First-principles data

At the DFT (PBEsol) level, Ni8 Pt1 Ru3 [C2/m] shows a mean distance from the Ru site to its 12 nearest neighbours of 2.541 Å.

According to DFT (PBEsol), Co1 Ni1 Ru2 [Cm] has a mean distance from the Ru site to its 12 nearest neighbours of 2.568 Å.